When BaS$_4$Sr (space group C2, No. 5) is calculated with r2SCAN+rVV10, the average volume per atom is 27.1 A^3/atom.
We ran DFT-PBE on lead orthovanadate (Pb$_3$V$_2$O$_8$) (space group C2, No. 5) and found that its crystal density is 6.65 g cm⁻³, its formation energy ΔE$_{cp}$ relative to the most competing phases is -22 meV/atom and its cohesive energy (E$_{coh}$) is 5.34 eV atom⁻¹.
When ClCsSrTe (space group P4/nmm, No. 129) is calculated with DFT (r2SCAN), the high-frequency dielectric constant is 3.76.
When F$_4$GaMo (space group I4$_1$md, No. 109) is calculated with r2SCAN+U, the net magnetic moment μ is 0.00 Bohr magnetons per atom.
We ran DFT (r2SCAN) on MoNi (space group P2$_1$/m, No. 11) and found that its net magnetic moment μ is 0.00 Bohr magnetons per atom.
When Co$_4$KS$_4$ (space group I4/m, No. 87) is calculated with DFT (r2SCAN), the crystal density is 4.01 g cm⁻³, the formation energy ΔE$_{cp}$ relative to the most competing phases is 88 meV/atom, the cohesive energy (E$_{coh}$) is 4.07 eV atom⁻¹ and the N(E$_F$) is 0.33 per eV per atom.
We ran r2SCAN+U on C$_2$CaNiO$_6$ (space group R$\bar{3}$, No. 148) and found that its ΔE$_f$ is -2.01 eV atom⁻¹.
We ran r2SCAN+U on CsF$_6$RbV$_2$ (space group Fm$\bar{3}$m, No. 225) and found that its largest site-resolved magnetic moment is 2.30 Bohr magnetons, its net magnetization is 0.00 T and its energy by which FM order is favored over the best competing order is -29 meV per magnetic atom.